DFT results

1. hcp Fe (P63/mmc): HSE06 hybrid DFT near-Fermi-level density of states (DOS, window half-width ≈ 0.2 eV) 0.814 states/eV per atom, mean Fermi speed 5.186 10⁵ m/s
2. triclinic KPH (P1), uniaxially strained by +1.5% along [100]: r2SCAN meta-GGA volume per atom 25.5 Å3/atom
3. Y12AlSn3 (P4/mmm), +3.38% shear strain between [110] and [001]: HSE06 hybrid DFT near-Fermi-level density of states (DOS, window half-width ≈ 0.4 eV) 1.052 states/eV per atom
4. trigonal GeTi4S7Se3 (P3m1): r2SCAN+rVV10 D_calc 3.957 g/cm³, nearest-neighbor distance averaged over all atoms 2.446 Å, lattice parameter a 3.458 Å, c-axis length 29.41 Å, avg. NN distance at the Ti site (6 neighbors) 2.457 Å
5. hexagonal Y3IrAl3SnGe (P-6), uniaxially strained by -0.75% along [11-20]: DFT (PBEsol) calculated band-gap energy 0.00 eV
6. tetragonal Mo3Pt12Al (P4/mmm): HISS net spin moment 0.36 μB per atom
7. cubic barium aluminum niobate (Fm-3m): DSH calculated minimum direct band gap 5.587 eV
8. trigonal NbW3S7Te (P3m1): r2SCAN+D3(BJ) volume per atom 19.1 Å3/atom